{"compound": "Ti7GaN2", "space_group": "Fm-3m", "method": "PBEsol+SOC", "density of states within about 0.2 eV of the Fermi energy [states/eV per atom]": 1.024}
{"compound": "tetragonal Zr2TaCu3", "space_group": "P4/mmm", "method": "DFT (LDA)", "density of states within about 0.2 eV of the Fermi energy [states/eV per atom]": 0.995}
{"compound": "cubic HfAgZn2", "space_group": "Fm-3m", "method": "DFT-PBEsol", "density of states within about 0.2 eV of the Fermi energy [states/eV per atom]": 0.455, "average Fermi velocity [10⁵ m/s]": 5.344, "polycrystalline shear modulus in the Voigt-Reuss-Hill approximation [GPa]": 41.30, "Hill-averaged Young's modulus [GPa]": 111.4, "elastic stiffness coefficient c11 [GPa]": 151.6, "elastic stiffness coefficient c12 [GPa]": 108.8}
{"compound": "rhombohedral Lu2TeS", "space_group": "R-3m", "method": "HSEsol+SOC", "density of states within about 0.2 eV of the Fermi energy [states/eV per atom]": 0.232, "average Fermi velocity [10⁵ m/s]": 4.250}